PBEsol gives Sb incorporated on the Ge sublattice (SbGe) in Pt2Ge (No. 139) (1 in 8) an electronic density of states near the Fermi level (within about 0.4 eV) of 0.279 states/eV per atom. r2SCAN predicts that Co incorporated on the Cu sublattice (CoCu) in 3R beta-CuCNS (No. 160) (12.5% Co) has a total magnetization of the cell of 1.998 μB and a maximum local spin moment of 1.779 μB. mTASK predicts that Ta2VO6 (No. 136) (remark: not the ground state) has a maximum local spin moment of 2.664 μB. BLYP gives Ga substituting for Zn (site 2 of 3) in Sr2Zn4InAl3 (C222) (1 in 12) an electronic density of states near the Fermi level (within about 0.4 eV) of 0.367 states/eV per atom.